DFT results

formula; space group; system; theory; result
trigonal HfNbN2; P3m1; Hf-site Zr (ZrHf), substitution level 1/9; PBEsol; "lattice constant a 3.026 Å; lattice constant c 5.496 Å; mean distance from the doped site to its 6 nearest neighbours 2.264 Å; change in volume per atom 0.148 %"
In2SeS; -; Se-site Sb (SbSe) in a sheet, substitution level 1/8; WC; ionization energy 5.66 eV